DFT results

ωB97X-D3(BJ) run on gaseous SiH3(OCH2CF3)⁻, doublet, anion of: (2,2,2-trifluoroethoxy)silane (remark: the ion is at best metastable) finished: zero-point energy = 1.881 eV
ωB97M-V//r²SCAN+rVV10 run on β-ZrF4(100) with one added ZrF4 unit, reaction Zr* + 4 F* + pyridine(g) → ZrF4(py)(g) (py = pyridine) at the added Zr atom (originally bonded to 6 F), 1.54 nm² cell (remark: not checked against measurements) finished: energy of the overall reaction per atom removed = 0.92 eV
rev-vdW-DF2//r²SCAN+rVV10 run on a-HfO₂ with an OH site density of 6.7 sites/nm², reaction triazole → C2H2N3* + H* (by N-H scission; triazole = 1,2,4-triazole), 1.19 nm² cell (remark: not checked against measurements; one patch of a glass that a learned potential made) finished: reaction energy from the separated reactants to the adsorbed products = -0.95 eV
optB88-vdW//rev-vdW-DF2 run on Ir(cyclo[CCHCHCHCH])(CO)2 adsorbed on Al/Ir-terminated IrAl(110) (remark: the same calculation in rev-vdW-DF2 missed its lab check) finished: energy of formation from Ir(s), CH₄(g), H₂O(g) and H₂(g) = 7.72 eV
optB88-vdW on rev-vdW-DF2 geometries run on clean Cu(100) single-crystal surface, ordered monolayer of the phosphonic acid C18H39O3P (R-PO(OH)2 → RPO3* + H2, R = octadecyl) (remark: not checked against measurements; a small difference, which magnifies errors) finished: reaction energy per additional molecule as coverage goes from 3.94 to 4.51 nm⁻² (negative if favourable) = -1.4 eV, reaction energy per additional molecule as coverage goes from 4.51 to 5.26 nm⁻² (negative if favourable) = 1.0 eV
transition-state theory on ωB97M-V//r²SCAN+rVV10 run on AlN(10-10), with one NH2 on each top Al and one H on each top N, reaction N-AlMe2* + NH3 → N-AlMe(NH2)* + CH4 (co-reactant's ligand exchange; following N-H* + AlMe3 → N-AlMe2* + CH4; the grafted Al is bonded to one N and one NH2 of the surface), 0.93 nm² cell (remark: r2SCAN+rVV10 missed its lab check on barriers; a higher saddle may lie on the way) finished: log10 of the rate coefficient in s⁻¹ for crossing the barrier out of the adsorbed state at 300 °C = -2.1, log10 of the rate coefficient in s⁻¹ for crossing the barrier out of the adsorbed state at 400 °C = 0.1
CCSD(T)//ωB97X-D3(BJ) run on vapor-phase oxidative addition (OA) step PtCl₂(CO) + SiH₂Cl₂ → PtH(SiHCl₂)Cl₂(CO) (remark: the same calculation in ωB97M-V missed its lab check on transition metals' reaction enthalpies; a species has a lower, rearranged form) finished: ΔH_rxn at 298 K = -133.1 kJ mol⁻¹
DD-PBE0 on HSE06 geometries run on α-quartz SiO2 (space group P3221), B on Si's site next to interstitial H, charge -1, spin 1/2, about C1 symmetry, nucleus: O with 1 B at 1.47 Å and 1 Si at 1.58 Å, 2.35 Å from the atom with the most spin (remark: this charge is never the stable one) finished: isotropic hyperfine interaction with the oxygen-17 nucleus = -7.85 MHz, anisotropic ¹⁷O hyperfine coupling constant b (A∥ = a + 2b) = -6.01 MHz, C_Q(¹⁷O) = -6.36 MHz, Voronoi spin population of the atom = 0.029 electrons